{"compound": "HfInB", "space_group": "P-3m1", "method": "r²SCAN+rVV10", "ρ_calc [g/cm³]": 10.42, "energy relative to competing phases [meV per atom]": 90, "cohesive energy per atom [eV atom⁻¹]": 5.81, "N(E_F) [per eV per atom]": 0.46}
{"compound": "Ti2WB6", "space_group": "P6/mmm", "method": "DFT (r2SCAN)", "ρ_calc [g/cm³]": 7.46, "energy relative to competing phases [meV per atom]": 49, "cohesive energy per atom [eV atom⁻¹]": 6.85, "N(E_F) [per eV per atom]": 0.27}
{"compound": "CaTb2S4", "space_group": "I-42d", "method": "DFT (r2SCAN)", "ρ_calc [g/cm³]": 5.46, "energy relative to competing phases [meV per atom]": 26}
{"compound": "TlCu16Ga7B8S32", "space_group": "P-4", "method": "r²SCANh", "ρ_calc [g/cm³]": 4.45}
{"compound": "Nb5Ge4", "space_group": "P1", "method": "DFT (r2SCAN)", "ρ_calc [g/cm³]": 8.12, "energy relative to competing phases [meV per atom]": 89, "cohesive energy per atom [eV atom⁻¹]": 5.71, "N(E_F) [per eV per atom]": 0.50}
{"compound": "ScNb3O6", "space_group": "P6_322", "method": "DFT (r2SCAN)", "ρ_calc [g/cm³]": 5.87, "energy relative to competing phases [meV per atom]": -42, "cohesive energy per atom [eV atom⁻¹]": 6.98}
{"compound": "Hf3TaNi4InSn3", "space_group": "P-42m", "method": "DFT (r2SCAN)", "ρ_calc [g/cm³]": 10.69, "energy relative to competing phases [meV per atom]": 36, "cohesive energy per atom [eV atom⁻¹]": 5.35}
{"compound": "GeSi7C8", "space_group": "F-43m", "method": "r²SCAN+rVV10", "ρ_calc [g/cm³]": 3.61, "energy relative to competing phases [meV per atom]": 47, "cohesive energy per atom [eV atom⁻¹]": 6.45}
{"compound": "Be7C2N2", "space_group": "Pmma", "method": "DFT (r2SCAN)", "ρ_calc [g/cm³]": 2.58, "energy relative to competing phases [meV per atom]": 58, "cohesive energy per atom [eV atom⁻¹]": 5.33}
{"compound": "InSe (indium monoselenide)", "space_group": "P-3m1", "method": "r²SCAN+rVV10", "ρ_calc [g/cm³]": 5.46, "energy relative to competing phases [meV per atom]": -38, "cohesive energy per atom [eV atom⁻¹]": 3.31, "experiment": "InSe (phase not stated): density 5.55 g/cm³"}
{"compound": "KPbOF", "space_group": "F-43m", "method": "vdW-DF-cx", "ρ_calc [g/cm³]": 6.18, "energy relative to competing phases [meV per atom]": 105}
{"compound": "Pa3Si", "space_group": "Pm-3m", "method": "DFT (r2SCAN)", "ρ_calc [g/cm³]": 13.67, "cohesive energy per atom [eV atom⁻¹]": 6.27, "N(E_F) [per eV per atom]": 1.86}
{"compound": "γ-copper pyrovanadate", "method": "r²SCAN+U+rVV10", "ρ_calc [g/cm³]": 4.04, "energy relative to competing phases [meV per atom]": 13, "experiment": "Cu2V2O7 (β (ziesite), C2/c): density 3.869 g/cm³ (calculated from X-ray cell)"}
{"compound": "Ti7AgGa2", "space_group": "P4/mmm", "method": "DFT (PBEsol)", "ρ_calc [g/cm³]": 6.14, "energy relative to competing phases [meV per atom]": 6, "N(E_F) [per eV per atom]": 0.91}
{"compound": "PdZr2AsTe2", "space_group": "R3m", "method": "DFT (r2SCAN)", "ρ_calc [g/cm³]": 7.07, "cohesive energy per atom [eV atom⁻¹]": 4.69, "N(E_F) [per eV per atom]": 0.435}
{"compound": "CsMgScSe2S", "space_group": "P2/m", "method": "r²SCAN+rVV10", "ρ_calc [g/cm³]": 4.36, "energy relative to competing phases [meV per atom]": 80, "cohesive energy per atom [eV atom⁻¹]": 4.27}
{"compound": "Ba3HfTi2N6", "space_group": "P4/nmm", "method": "DFT (r2SCAN)", "ρ_calc [g/cm³]": 6.41, "energy relative to competing phases [meV per atom]": 8, "cohesive energy per atom [eV atom⁻¹]": 5.75}
{"compound": "Nb2PdSe6", "space_group": "P2_1/c", "method": "r²SCAN+rVV10", "ρ_calc [g/cm³]": 6.16, "energy relative to competing phases [meV per atom]": 14, "cohesive energy per atom [eV atom⁻¹]": 4.60, "N(E_F) [per eV per atom]": 0.17}
{"compound": "SrNb2O4", "space_group": "Pmmn", "method": "DFT (r2SCAN)", "ρ_calc [g/cm³]": 5.97, "cohesive energy per atom [eV atom⁻¹]": 6.61}
{"compound": "CsRbGdLuO4", "space_group": "Pmma", "method": "r²SCAN+rVV10", "ρ_calc [g/cm³]": 7.34, "energy relative to competing phases [meV per atom]": 15, "cohesive energy per atom [eV atom⁻¹]": 5.68}
{"compound": "TiInB", "space_group": "P-3m1", "method": "DFT (r2SCAN)", "ρ_calc [g/cm³]": 6.54, "energy relative to competing phases [meV per atom]": 96, "cohesive energy per atom [eV atom⁻¹]": 5.02, "N(E_F) [per eV per atom]": 0.52}
{"compound": "Sc3Co2Si3", "space_group": "Cmcm", "method": "DFT (r2SCAN)", "ρ_calc [g/cm³]": 4.50, "energy relative to competing phases [meV per atom]": 5, "cohesive energy per atom [eV atom⁻¹]": 5.23, "N(E_F) [per eV per atom]": 0.39}
{"compound": "Ta2ReSn", "space_group": "P4/nmm", "method": "DFT (r2SCAN)", "ρ_calc [g/cm³]": 14.51, "energy relative to competing phases [meV per atom]": 184, "cohesive energy per atom [eV atom⁻¹]": 6.80, "N(E_F) [per eV per atom]": 0.61}
{"compound": "GdSnI8O23Cl", "space_group": "P1", "method": "rev-vdW-DF2", "ρ_calc [g/cm³]": 4.99, "energy relative to competing phases [meV per atom]": 40}
{"compound": "Cd2ZnTe2Se", "space_group": "Cmc2_1", "method": "r²SCAN+rVV10", "ρ_calc [g/cm³]": 5.74, "energy relative to competing phases [meV per atom]": 30, "cohesive energy per atom [eV atom⁻¹]": 2.60}
{"compound": "NdScNi", "space_group": "Pnma", "method": "BEEF-vdW", "ρ_calc [g/cm³]": 6.08, "N(E_F) [per eV per atom]": 0.95}
{"compound": "CuPb2Bi2", "space_group": "P4bm", "method": "DFT (r2SCAN)", "ρ_calc [g/cm³]": 10.70, "energy relative to competing phases [meV per atom]": 109, "cohesive energy per atom [eV atom⁻¹]": 2.71, "N(E_F) [per eV per atom]": 0.47}
{"compound": "Mo6Re", "space_group": "C2/m", "method": "DFT (r2SCAN)", "ρ_calc [g/cm³]": 11.64, "energy relative to competing phases [meV per atom]": 32, "cohesive energy per atom [eV atom⁻¹]": 5.88, "N(E_F) [per eV per atom]": 0.60}
{"compound": "ZrSiSb", "space_group": "P4/nmm", "method": "DFT (r2SCAN)", "ρ_calc [g/cm³]": 6.55, "cohesive energy per atom [eV atom⁻¹]": 4.93, "N(E_F) [per eV per atom]": 0.33}
{"compound": "V5W4S", "space_group": "Cmcm", "method": "DFT (PBEsol)", "ρ_calc [g/cm³]": 12.15, "energy relative to competing phases [meV per atom]": 30, "N(E_F) [per eV per atom]": 0.61}
{"compound": "Mg5O4F2", "space_group": "P-3m1", "method": "DFT (r2SCAN)", "ρ_calc [g/cm³]": 3.41, "energy relative to competing phases [meV per atom]": 38, "cohesive energy per atom [eV atom⁻¹]": 5.14}
{"compound": "Lu3Pd5", "space_group": "Cmcm", "method": "r²SCAN+rVV10", "ρ_calc [g/cm³]": 12.03, "energy relative to competing phases [meV per atom]": -18, "cohesive energy per atom [eV atom⁻¹]": 5.47, "N(E_F) [per eV per atom]": 0.31}